Calculated properties

compound  symmetry  system  functional  remark  result
the aqueous cleavage of the Ti-O bond of Ti(OH)3-OTi(OH)3 (a cluster model of TiO2) by HO2⁻ (keeping its O-O bond)  -  3 further explicit waters, etchant at 1 mol/L, a path on which the metal first binds the new group  PBE0-D3(BJ)/SMD//B3LYP-D4  this method missed its lab check; in ωB97M-V/SMD it lies below a neighboring minimum, so is no barrier from that side; includes the metal's uptake of water; the metal may hold too few waters; forms with a further bridge, which can be much lower, were left out  free energy of the H-transfer transition state TS3 relative to the isolated reactants at 25 °C -39.8 kJ mol⁻¹
TiSi  Pnma  freestanding [100]-oriented nanowire, 1.02 nm in diameter,, 36-atom Ti18Si18 repeat unit  RPBE on rescaled r²SCAN geometries  not checked against measurements  E − E_bulk per atom at 0 K 0.701 eV atom⁻¹; (E − E_bulk)/A at 0 K (A the nominal surface area) 1.90 J/m²
diamond cubic Si  Fd-3m  S on Si's site next to interstitial Ni, charge +2, atom: S with 1 Ni at 2.16 Å and 3 Si at 2.31 to 2.55 Å, part of the defect  HSE06 ΔSCF on r²SCAN geometries  such values missed their lab check, which had only other elements; one k-point can split like atoms by about 0.3 eV; less sure, as charge may have moved towards the hole  S 2p XPS chemical shift vs. S on the Si site (q = 0) 1.12 eV
InGaZnO4  P2/m  Li–W complex (Li_{Zn}–W_{In}), Ga and Zn ordered in rows, charge 0, spin 1, on the In site with 6 O at a mean 2.19 Å, about C1 symmetry, nucleus: In with 6 O at 2.15 to 2.25 Å, 3.3 Å from the atom with the most spin  PBEsol on HSE06 geometries  sensitive to the k-mesh  indium-115 quadrupole coupling constant eQV_zz/h 151 MHz; Voronoi spin population of the atom 0.033 electrons